{"formula": "tetragonal Cu2ZnGeTe4", "sg": "I-42m", "case": "substitutional platinum on the copper site, 1 out of 10", "xc": "r²SCAN+SOC", "substitution energy E_sub [eV]": 0.75}
{"formula": "monoclinic FeNiSe4", "sg": "C2/m", "case": "substitutional cobalt on the nickel site, 1 out of 6", "xc": "r2SCAN", "remark": "doubtful: it includes the strain energy of another functional's geometry", "substitution energy E_sub [eV]": -0.07}